{"formula": "Ge3Te4", "sg": "R-3m, #166", "xc": "rev-vdW-DF2", "formation energy [eV per atom]": -0.06}
{"formula": "Al2CuGeO5", "sg": "P3m1, #156", "xc": "BEEF-vdW", "remark": "doubtful: it includes the strain energy of another functional's geometry", "formation energy [eV per atom]": -1.76}
{"formula": "B2O7Pb2Si", "sg": "P-42_1m, #113", "xc": "r²SCAN", "formation energy [eV per atom]": -2.26}
{"formula": "platinum(II) sulfide", "sg": "Fm-3m, #225", "lab value": "PtS (cooperite, P42/mmc): formation enthalpy = -82.43 kJ/mol (298.15 K)", "xc": "HSE", "remark": "doubtful: it includes the strain energy of another functional's geometry", "formation energy [eV per atom]": 0.01}
{"formula": "Fe2MgNb", "sg": "Fm-3m, #225", "xc": "r²SCAN", "formation energy [eV per atom]": 0.25}
{"formula": "ordered MgSb0.5P1.5", "sg": "Cmc2_1, #36", "xc": "rVV10", "remark": "doubtful: it includes the strain energy of another functional's geometry", "formation energy [eV per atom]": -0.27}
{"formula": "CuHgLiS4Si", "sg": "I-4, #82", "xc": "SCAN", "remark": "doubtful: it includes the strain energy of another functional's geometry", "formation energy [eV per atom]": -0.76}
{"formula": "F6MoRa", "sg": "R-3m, #166", "xc": "LAK", "remark": "doubtful: it includes the strain energy of another functional's geometry", "formation energy [eV per atom]": -3.43}
{"formula": "silica", "sg": "C2/m, #12", "lab value": "SiO2 (cristobalite): formation enthalpy = -3.142 eV/atom (298 K)", "xc": "rVV10", "remark": "doubtful: it includes the strain energy of another functional's geometry", "formation energy [eV per atom]": -2.83}
{"formula": "Br2PSbSr4", "sg": "P2_1/m, #11", "xc": "HSE", "formation energy [eV per atom]": -1.68}
{"formula": "Mg2PdPt9", "sg": "P4/mmm, #123", "xc": "GGA-PBEsol", "formation energy [eV per atom]": -0.40}
{"formula": "C20H28Br2O4", "sg": "P2_1/c, #14", "xc": "r²SCAN+D3(BJ)", "formation energy [eV per atom]": -0.26}